Simulation summary

[PBEsol] C54 TiGe2, -0.75% biaxial strain parallel to (001): theoretical electronic band gap = 0.0 eV; vs measured: unstrained TiGe2 (Fddd): band gap = 0 eV (metallic, no gap)
[GW (G0W0 from PBE)] monoclinic HfPtS2Se2 [Pm], -3% [010] uniaxial strain, lateral dimensions fixed: theoretical electronic band gap = 0.9 eV